At the HSE06 level, ordered Ta<sub>0.625</sub>Nb<sub>0.375</sub> [Im-3m] shows a bulk modulus of 196 GPa.
According to LDA, CsBe4As3 [P4/mmm] has a bulk modulus of 54 GPa.